DFT results

the gas-phase reaction AsH2(OiPr) → AsH + iPrOH was studied in transition-state theory on ωB97M(2)//PBE0-D3(BJ) (remark: not checked against measurements; the products need a change of spin), where its base-10 logarithm of the high-pressure limiting rate constant (in s⁻¹) at 200 °C equals -9.9, its base-10 logarithm of the high-pressure limiting rate constant (in s⁻¹) at 300 °C equals -5.8 and its base-10 logarithm of the high-pressure limiting rate constant (in s⁻¹) at 400 °C equals -3.0. Within transition-state theory on ωB97M-V//PBE0-D3(BJ), the gas-phase reaction Nb(NtBu)(NEt2)3 → Nb(NtBu)H(NEt2)2 + EtN=CHMe (remark: not checked against measurements; the saddle lies below the separated products) is found to have a base-10 logarithm of the high-pressure limiting rate constant (in s⁻¹) at 200 °C of -5.2, a base-10 logarithm of the high-pressure limiting rate constant (in s⁻¹) at 300 °C of -2.0 and a base-10 logarithm of the high-pressure limiting rate constant (in s⁻¹) at 400 °C of 0.2. Within transition-state theory on PBE0-D3(BJ), the gas-phase reaction Mo(NtBu)2(OiPr)2 → Mo(NtBu)2H(OiPr) + Me2CO (remark: not checked against measurements) is found to have a base-10 logarithm of the high-pressure limiting rate constant (in s⁻¹) at 200 °C of -3.3, a base-10 logarithm of the high-pressure limiting rate constant (in s⁻¹) at 300 °C of -0.3 and a base-10 logarithm of the high-pressure limiting rate constant (in s⁻¹) at 400 °C of 1.8. Within transition-state theory on ωB97M(2)//ωB97M-V, the gas-phase reaction Zr(vinyl)4 → ZrH(vinyl)3 + C2H2 (remark: not checked against measurements; the saddle lies below the separated products) is found to have a base-10 logarithm of the high-pressure limiting rate constant (in s⁻¹) at 200 °C of -4.5, a base-10 logarithm of the high-pressure limiting rate constant (in s⁻¹) at 300 °C of -1.4 and a base-10 logarithm of the high-pressure limiting rate constant (in s⁻¹) at 400 °C of 0.8. the gas-phase reaction TeHI → Te + HI was studied in transition-state theory on ωB97M-V//PBE0-D3(BJ) (remark: not checked against measurements; spin-contaminated; the products need a change of spin), where its base-10 logarithm of the high-pressure limiting rate constant (in s⁻¹) at 200 °C equals -4.1, its base-10 logarithm of the high-pressure limiting rate constant (in s⁻¹) at 300 °C equals -1.1 and its base-10 logarithm of the high-pressure limiting rate constant (in s⁻¹) at 400 °C equals 1.1. the gas-phase reaction Hf(tBu)4 → HfH(tBu)3 + Me2C=CH2 was studied in transition-state theory on ωB97M(2)//PBE0-D3(BJ) (remark: not checked against measurements), where its base-10 logarithm of the high-pressure limiting rate constant (in s⁻¹) at 200 °C equals -3.9, its base-10 logarithm of the high-pressure limiting rate constant (in s⁻¹) at 300 °C equals -0.9 and its base-10 logarithm of the high-pressure limiting rate constant (in s⁻¹) at 400 °C equals 1.2. Within transition-state theory on CCSD(T)//PBE0-D3(BJ), the gas-phase reaction Zr(NHMe)(NMe2)3 → ZrH(NMe2)3 + HN=CH2 (remark: not checked against measurements; the saddle lies below the separated products) is found to have a base-10 logarithm of the high-pressure limiting rate constant (in s⁻¹) at 200 °C of -6.5, a base-10 logarithm of the high-pressure limiting rate constant (in s⁻¹) at 300 °C of -3.2 and a base-10 logarithm of the high-pressure limiting rate constant (in s⁻¹) at 400 °C of -0.8. the gas-phase reaction SiH2Me2 → SiHMe + CH4 was studied in transition-state theory on ωB97M(2)//PBE0-D3(BJ) (remark: not checked against measurements), where its base-10 logarithm of the high-pressure limiting rate constant (in s⁻¹) at 200 °C equals -21.1, its base-10 logarithm of the high-pressure limiting rate constant (in s⁻¹) at 300 °C equals -14.9 and its base-10 logarithm of the high-pressure limiting rate constant (in s⁻¹) at 400 °C equals -10.6. the gas-phase reaction Sn(OEt)4 → SnH(OEt)3 + MeCHO was studied in transition-state theory on r2SCAN-D4//PBE0-D3(BJ) (remark: not checked against measurements), where its base-10 logarithm of the high-pressure limiting rate constant (in s⁻¹) at 200 °C equals -6.0, its base-10 logarithm of the high-pressure limiting rate constant (in s⁻¹) at 300 °C equals -2.6 and its base-10 logarithm of the high-pressure limiting rate constant (in s⁻¹) at 400 °C equals -0.1. the gas-phase reaction BiH2(tBu) → BiH + isobutane was studied in transition-state theory on r2SCAN-D4//PBE0-D3(BJ) (remark: not checked against measurements; the products need a change of spin), where its base-10 logarithm of the high-pressure limiting rate constant (in s⁻¹) at 200 °C equals -2.1, its base-10 logarithm of the high-pressure limiting rate constant (in s⁻¹) at 300 °C equals 0.7 and its base-10 logarithm of the high-pressure limiting rate constant (in s⁻¹) at 400 °C equals 2.6. Within transition-state theory on PBE0-D3(BJ), the gas-phase reaction ZnMe(OMe) → ZnHMe + HCHO (remark: not checked against measurements) is found to have a base-10 logarithm of the high-pressure limiting rate constant (in s⁻¹) at 200 °C of -4.4, a base-10 logarithm of the high-pressure limiting rate constant (in s⁻¹) at 300 °C of -1.4 and a base-10 logarithm of the high-pressure limiting rate constant (in s⁻¹) at 400 °C of 0.8. the gas-phase reaction W(O)HCl3 → WOCl2 + HCl was studied in transition-state theory on r2SCAN-D4//PBE0-D3(BJ) (remark: not checked against measurements; the products need a change of spin), where its base-10 logarithm of the high-pressure limiting rate constant (in s⁻¹) at 200 °C equals -7.9, its base-10 logarithm of the high-pressure limiting rate constant (in s⁻¹) at 300 °C equals -4.0 and its base-10 logarithm of the high-pressure limiting rate constant (in s⁻¹) at 400 °C equals -1.3. Within transition-state theory on ωB97M-V//PBE0-D3(BJ), the gas-phase reaction VO(NMe2)3 → V(O)H(NMe2)2 + MeN=CH2 (remark: not checked against measurements) is found to have a base-10 logarithm of the high-pressure limiting rate constant (in s⁻¹) at 200 °C of -10.0, a base-10 logarithm of the high-pressure limiting rate constant (in s⁻¹) at 300 °C of -5.9 and a base-10 logarithm of the high-pressure limiting rate constant (in s⁻¹) at 400 °C of -3.0. the gas-phase reaction Hf(vinyl)(NMe2)3 → HfH(NMe2)3 + C2H2 was studied in transition-state theory on CCSD(T)//PBE0-D3(BJ) (remark: not checked against measurements), where its base-10 logarithm of the high-pressure limiting rate constant (in s⁻¹) at 200 °C equals -9.0, its base-10 logarithm of the high-pressure limiting rate constant (in s⁻¹) at 300 °C equals -5.1 and its base-10 logarithm of the high-pressure limiting rate constant (in s⁻¹) at 400 °C equals -2.3. the gas-phase reaction IrHF2 → IrF + HF was studied in transition-state theory on ωB97M-V//PBE0-D3(BJ) (remark: not checked against measurements; the saddle lies below the separated products; unsure, as CCSD(T) disagrees; spin-orbit coupling is treated only roughly), where its base-10 logarithm of the high-pressure limiting rate constant (in s⁻¹) at 200 °C equals -5.5, its base-10 logarithm of the high-pressure limiting rate constant (in s⁻¹) at 300 °C equals -1.7 and its base-10 logarithm of the high-pressure limiting rate constant (in s⁻¹) at 400 °C equals 1.0. Within transition-state theory on ωB97M-V//PBE0-D3(BJ), the gas-phase reaction GeH3(hmds) → GeH2 + SiMe3(NHSiMe3) (hmds: bis(trimethylsilyl)amido) (remark: not checked against measurements) is found to have a base-10 logarithm of the high-pressure limiting rate constant (in s⁻¹) at 200 °C of -12.3, a base-10 logarithm of the high-pressure limiting rate constant (in s⁻¹) at 300 °C of -7.8 and a base-10 logarithm of the high-pressure limiting rate constant (in s⁻¹) at 400 °C of -4.7. Within transition-state theory on ωB97M-V//PBE0-D3(BJ), the gas-phase reaction AsH2(iPr) → AsH3 + propene (remark: not checked against measurements) is found to have a base-10 logarithm of the high-pressure limiting rate constant (in s⁻¹) at 200 °C of -16.4, a base-10 logarithm of the high-pressure limiting rate constant (in s⁻¹) at 300 °C of -11.1 and a base-10 logarithm of the high-pressure limiting rate constant (in s⁻¹) at 400 °C of -7.4. Within transition-state theory on CCSD(T)//ωB97M-V, the gas-phase reaction SiH2Br2 → SiHBr + HBr (remark: not checked against measurements) is found to have a base-10 logarithm of the high-pressure limiting rate constant (in s⁻¹) at 200 °C of -16.0, a base-10 logarithm of the high-pressure limiting rate constant (in s⁻¹) at 300 °C of -10.7 and a base-10 logarithm of the high-pressure limiting rate constant (in s⁻¹) at 400 °C of -7.0. the gas-phase reaction GaH2(OEt) → GaH + EtOH was studied in transition-state theory on r2SCAN-D4//PBE0-D3(BJ) (remark: not checked against measurements), where its base-10 logarithm of the high-pressure limiting rate constant (in s⁻¹) at 200 °C equals -10.8, its base-10 logarithm of the high-pressure limiting rate constant (in s⁻¹) at 300 °C equals -6.6 and its base-10 logarithm of the high-pressure limiting rate constant (in s⁻¹) at 400 °C equals -3.6. the gas-phase reaction SbH2(iBu) → SbH3 + Me2C=CH2 was studied in transition-state theory on ωB97M-V//PBE0-D3(BJ) (remark: not checked against measurements), where its base-10 logarithm of the high-pressure limiting rate constant (in s⁻¹) at 200 °C equals -14.6, its base-10 logarithm of the high-pressure limiting rate constant (in s⁻¹) at 300 °C equals -9.7 and its base-10 logarithm of the high-pressure limiting rate constant (in s⁻¹) at 400 °C equals -6.2. Within transition-state theory on ωB97M-V//PBE0-D3(BJ), the gas-phase reaction GaMe2(OiPr) → GaHMe2 + Me2CO (remark: not checked against measurements; the saddle lies below the separated products) is found to have a base-10 logarithm of the high-pressure limiting rate constant (in s⁻¹) at 200 °C of -0.5, a base-10 logarithm of the high-pressure limiting rate constant (in s⁻¹) at 300 °C of 1.9 and a base-10 logarithm of the high-pressure limiting rate constant (in s⁻¹) at 400 °C of 3.5. Within transition-state theory on ωB97M(2)//PBE0-D3(BJ), the gas-phase reaction SnCl3(NiPr2) → SnHCl3 + iPrN=CMe2 (remark: not checked against measurements) is found to have a base-10 logarithm of the high-pressure limiting rate constant (in s⁻¹) at 200 °C of -10.7, a base-10 logarithm of the high-pressure limiting rate constant (in s⁻¹) at 300 °C of -6.5 and a base-10 logarithm of the high-pressure limiting rate constant (in s⁻¹) at 400 °C of -3.6. Within transition-state theory on PBE0-D3(BJ), the gas-phase reaction GeH3(vinyl) → GeH2 + C2H4 (remark: not checked against measurements) is found to have a base-10 logarithm of the high-pressure limiting rate constant (in s⁻¹) at 200 °C of -11.4, a base-10 logarithm of the high-pressure limiting rate constant (in s⁻¹) at 300 °C of -7.0 and a base-10 logarithm of the high-pressure limiting rate constant (in s⁻¹) at 400 °C of -3.9. the gas-phase reaction Bi(OMe)3 → BiH(OMe)2 + HCHO was studied in transition-state theory on ωB97M(2)//PBE0-D3(BJ) (remark: not checked against measurements), where its base-10 logarithm of the high-pressure limiting rate constant (in s⁻¹) at 200 °C equals -6.2, its base-10 logarithm of the high-pressure limiting rate constant (in s⁻¹) at 300 °C equals -2.8 and its base-10 logarithm of the high-pressure limiting rate constant (in s⁻¹) at 400 °C equals -0.4.